DFT-r2SCAN run on Gd2NF3 (Pmc21, orthorhombic) finished: crystallographic density Dx = 7.85 g/cm^3, energy relative to the most stable decomposition products = 94 meV/atom, E_coh = 6.03 eV/atom
DFT-r2SCAN run on Sr4As2O (I4/mmm, tetragonal) finished: crystallographic density Dx = 4.46 g/cm^3, energy relative to the most stable decomposition products = -51 meV/atom, E_coh = 4.10 eV/atom
DFT-r2SCAN run on CaHgIn (P63/mmc) finished: crystallographic density Dx = 7.65 g/cm^3, E_coh = 2.19 eV/atom, electronic DOS g(EF) = 0.32 per eV per atom
DFT-PBE run on Rb2LiLuF6 (Fm-3m, cubic) finished: crystallographic density Dx = 4.80 g/cm^3, energy relative to the most stable decomposition products = -7 meV/atom, E_coh = 4.74 eV/atom